Simulation summary

r²SCAN run on C3H9Br2IS (space group C2/c) (remark: without LO-TO splitting) finished: highest phonon wavenumber at q = 0 (without LO–TO splitting) = 3168 1/cm
GGA-PBEsol run on Y4Ni4Ga (space group C2/m) (remark: without LO-TO splitting) finished: highest phonon wavenumber at q = 0 (without LO–TO splitting) = 246 1/cm
GGA-PBEsol run on ZrRu2N (space group P4/nmm) (remark: without LO-TO splitting) finished: highest phonon wavenumber at q = 0 (without LO–TO splitting) = 578 1/cm
GFN1-xTB (tight binding) run on InGa2BAs4 (space group P-4m2) (remark: without LO-TO splitting) finished: highest phonon wavenumber at q = 0 (without LO–TO splitting) = 517 1/cm
rVV10 run on C12H14N4O6Cd (space group P-1) (remark: without LO-TO splitting) finished: highest phonon wavenumber at q = 0 (without LO–TO splitting) = 3300 1/cm
SevenNet-l3i5 (machine-learned potential) run on ordered Hg0.5Cd0.5S0.5Se0.5 (space group Cm) (remark: without LO-TO splitting) finished: highest phonon wavenumber at q = 0 (without LO–TO splitting) = 250 1/cm
SevenNet-l3i5 (machine-learned potential) run on CuPdSn6 (space group R-3) (remark: without LO-TO splitting) finished: highest phonon wavenumber at q = 0 (without LO–TO splitting) = 171 1/cm
GFN1-xTB (tight binding) run on ordered Sn0.2Ge0.2Si0.6 (space group C2/m) (remark: without LO-TO splitting) finished: highest phonon wavenumber at q = 0 (without LO–TO splitting) = 446 1/cm
PET-OMat-S (machine-learned potential) run on CaRuN3 (space group Cmcm) (remark: without LO-TO splitting) finished: highest phonon wavenumber at q = 0 (without LO–TO splitting) = 1483 1/cm
MACE-MPA-0 (machine-learned potential) run on BeCaTe2 (space group I-42d) (remark: without LO-TO splitting) finished: highest phonon wavenumber at q = 0 (without LO–TO splitting) = 459 1/cm
PET-OMAD-S (machine-learned potential) run on Au5Cu4Bi (space group P3m1) (remark: without LO-TO splitting) finished: highest phonon wavenumber at q = 0 (without LO–TO splitting) = 202 1/cm
PET-OMat-S (machine-learned potential) run on CdPbBiSb (space group I2_12_12_1) (remark: without LO-TO splitting) finished: highest phonon wavenumber at q = 0 (without LO–TO splitting) = 145 1/cm
PET-OMat-S (machine-learned potential) run on Zr4MnCu (space group P4/mmm) (remark: without LO-TO splitting) finished: highest phonon wavenumber at q = 0 (without LO–TO splitting) = 207 1/cm
GGA-PBEsol run on ordered Cd0.4Zn0.6Te (space group I-4m2) (remark: without LO-TO splitting) finished: highest phonon wavenumber at q = 0 (without LO–TO splitting) = 192 1/cm
EAM (force field) run on TaPd7 (space group C2/m) (remark: without LO-TO splitting) finished: highest phonon wavenumber at q = 0 (without LO–TO splitting) = 204 1/cm
PET-OMat-S (machine-learned potential) run on Fe6CoMn2Ni3 (space group P4mm) (remark: without LO-TO splitting) finished: highest phonon wavenumber at q = 0 (without LO–TO splitting) = 288 1/cm
MACE-MPA-0 (machine-learned potential) run on Sc6MnTeSe (space group P-62m) (remark: without LO-TO splitting) finished: highest phonon wavenumber at q = 0 (without LO–TO splitting) = 245 1/cm
PET-OMat-S (machine-learned potential) run on Na3TaSe3Te (space group Cmc2_1) (remark: without LO-TO splitting) finished: highest phonon wavenumber at q = 0 (without LO–TO splitting) = 284 1/cm
GGA-PBEsol run on RbAlSbH (space group P63mc) (remark: without LO-TO splitting) finished: highest phonon wavenumber at q = 0 (without LO–TO splitting) = 1605 1/cm
r²SCAN run on B2 W0.5Mo0.5, (001) in-plane biaxial strain of +1% (remark: without LO-TO splitting) finished: highest phonon wavenumber at q = 0 (without LO–TO splitting) = 184 1/cm
PET-OMat-S+D3(BJ) (machine-learned potential) run on ordered In0.375Ga0.625Se0.625S0.375 (space group P3m1) (remark: without LO-TO splitting) finished: highest phonon wavenumber at q = 0 (without LO–TO splitting) = 308 1/cm
GGA-PBEsol run on TaTi2Mo3 (space group I4/mmm) (remark: without LO-TO splitting) finished: highest phonon wavenumber at q = 0 (without LO–TO splitting) = 264 1/cm
vdW-DF run on SrAu2 (space group P6/mmm) (remark: without LO-TO splitting) finished: highest phonon wavenumber at q = 0 (without LO–TO splitting) = 113 1/cm
GGA-PBEsol run on Ga2AlAs3 (space group C222) (remark: without LO-TO splitting) finished: highest phonon wavenumber at q = 0 (without LO–TO splitting) = 362 1/cm